formula & case & method & remark & result \\
\hline
F-43m GaAs host with yttrium incorporated at 3.12% of the gallium lattice positions (6.9×10²⁰ cm⁻³) & regularly spaced neutral dopants, constrained to the pristine r2SCAN cell, no SO coupling & TASK on r2SCAN geometries & not checked against measurements & position of the L conduction-band minimum relative to E$_c$ before doping 0.337 eV; doping-induced shift of the L valley relative to the conduction band edge 0.015 eV \\
the gas-phase dissociative electron attachment e⁻ + Nb(NtBu)F → NbF⁻ + NtBu & - & CCSD(T)//ωB97X-D3(BJ) & not checked against measurements; some of this molecule's thresholds have a large triples correction; a ground state's spin is unsure & reaction threshold energy from thermochemistry at 0 K 4.60 eV \\
HBr adsorbed on AlN(0001), F-terminated at θ = 3/4 with respect to top Al & coverage 1.00 per nm², reacted: split into Br (on Al) and H (on F), 1 Br-H bond opened & r2SCAN+rVV10 & not checked against measurements; the slab has an unscreened polarization field; other products may be lower & adsorption energy of the reacted state relative to the gas-phase molecule (negative if exothermic) -1.37 eV \\
Ta(110) surface, no adsorbates or surface termination groups & reaction Et* + H* → C2H6 (ligand's removal by adsorbed hydrogen; following C2H6 → Et* + H*), 1.23 nm² surface cell & rev-vdW-DF2//r2SCAN+rVV10 & not checked against measurements & energy of reaction to the separated products 1.36 eV; ΔE$_r$ to the adsorbed product state, prior to desorption 1.17 eV; energy of desorption of the gaseous product 0.19 eV \\
OH-terminated anatase TiO$_2$(001) (4.7 terminal OH nm⁻²) & surface O atom (bonded to Ti, and to Ti of the adsorbate; 0.3 Å above the adsorbate-free surface's top heavy atom) beside the adsorbed product of the step O-Ti(OtBu)3* + H2O → O-Ti(OH)(OtBu)2* + tBuOH (earlier: Ti(OtBu)4 binds at O-H and loses OtBu as tBuOH), coverage 0.78 × 10¹⁴ cm⁻² & r2SCAN+rVV10 & the real surface's full reconstruction is left out; the product may have lower forms & bonded O–Ti distance 1.79 Å; O(surface)-Ti(adsorbate) bond distance 1.84 Å \\
the aqueous cleavage of the Zr-O bond of Zr(OH)3-OZr(OH)3 (a cluster model of ZrO2) by F⁻ & 4 further explicit waters, etchant at 1 mol/L, a path on which the metal first binds the new group & ωB97M-V/C-PCM//B3LYP-D4 & this method missed its lab check; includes the metal's uptake of water; the metal may hold too few waters; forms with a further bridge, which can be much lower, were left out & relative Gibbs energy of the pre-reactive complex (25 °C, separated reactants as zero) -131.7 kJ/mol; relative Gibbs energy of TS1 (Zr-F formation, 25 °C, separated reactants taken as zero) -102.1 kJ/mol; Gibbs energy with respect to the infinitely separated reactants of the intermediate with the bond intact and a new group other than water coordinated to the metal at 25 °C -178.3 kJ/mol; free energy of the second transition state (Zr–O bond breaking) relative to the isolated reactants at 25 °C -124.3 kJ/mol; ΔG of the product complex vs. separated reactants (25 °C) -153.8 kJ/mol \\
Si(100)-(2×1) fully terminated by H–Si–Si–OH dimers, all oriented the same way along the row & reaction O-H* + O-Sn(NMe2)3* → (O)2Sn(NMe2)2* + HNMe2 (later ligand exchange; following O-H* + Sn(NMe2)4 → O-Sn(NMe2)3* + HNMe2; the grafted Sn is bonded to one O of the surface), 1.18 nm² supercell & r2SCAN+rVV10 & - & ΔZPE of the activation barrier 0.00 eV \\
amorphous Ga-Zn oxide (Ga:Zn = 1:5) & O atom (bonded to 2 Ga and 1 Zn at 1.84 to 2.08 Å), defect-free, quenched sample 4 & r2SCAN with semicore states & such values missed their lab check; a learned potential made the glass & oxygen-17 quadrupolar coupling C_Q -3.54 MHz \\
adsorbed Mn cluster of size n = 4 on an isolated MoS$_2$ monolayer with a 1/16 fraction of S vacancies in its top S plane & most stable structure located, not reacted with the substrate & DFT-PBEsol & the same calculation in r2SCAN+rVV10 missed its lab check & mean adsorption energy per atom relative to free atoms (positive = exothermic) 3.10 eV \\
elementary step SiH$_3$CH$_2$CHCH$_2$* → SiH$_2$CH$_2$CHCH$_2$* + H* at the Co/Si-terminated (110) surface of CoSi$_2$ & - & RPBE//rev-vdW-DF2 & not checked against measurements & Δ$_r$E for separately adsorbed species -0.47 eV \\
C on Si's site near the interface of nitrided SiO2 on the polar faces of 4H-SiC & 1.9 Å inside amorphous SiO$_2$ from interface 2 between nitrided SiO$_2$ and the (000-1) C face of 4H-SiC, 4-fold O-coordinated site & DFT-HSE06 & one site in one model; its rebonding leaves an atom further out short of a bond; involves a charge that breaks a bond of the interface's own & spin-only total magnetic moment of the supercell, charge state -2 0.00 Bohr magnetons; shortest interatomic distance from the C atom to a bonded neighbour, O, charge state -2 1.209 Å; IAO charge of the C atom, charge state -2 0.75 e \\
monoclinic Ga$_2$O$_3$ & $\mathrm{Be_{Ga}}$–$\mathrm{Al_{Ga}}$ complex, charge +1, spin 1, on the Ga site with 4 O at a mean 1.84 Å and the Ga site with 6 O at a mean 2.00 Å, about C1 symmetry, nucleus: Ga with 6 O at 1.92 to 2.16 Å, 2.16 Å from the atom with the most spin & DFT-HSE06 & - & ⁶⁹Ga quadrupolar coupling constant C$_Q$ 26.5 MHz; asymmetry parameter η 0.25; spin-up minus spin-down electron count in the atom's Voronoi cell -0.007 electrons; atomic s spin population ρ$_s$ (PAW sphere) -0.002 electrons; integrated p spin density inside the atomic PAW sphere -0.005 electrons; d contribution to the site's PAW-sphere spin magnetisation -0.001 electrons \\